DFT results

cubic Cs2AgCeBr6 in No. 225
functional: HSE06
maximum magnitude of the atomic-sphere moment μ(Ce): 0.99 μ_B

Ti3Mn3Ge2Si in P-62m
functional: r²SCAN
CIE 1976 lightness: 76
a*: 8
CIELAB b*: 2
colour coordinate C* (CIELAB): 8